Computed values

| compound | symmetry | theory | remark | density of states within about 0.2 eV of the Fermi level [states/eV per atom] |
|---|---|---|---|---|
| tetragonal Lu$_2$Pt$_2$In | No. 127 | HSE06 | doubtful | 0.365 |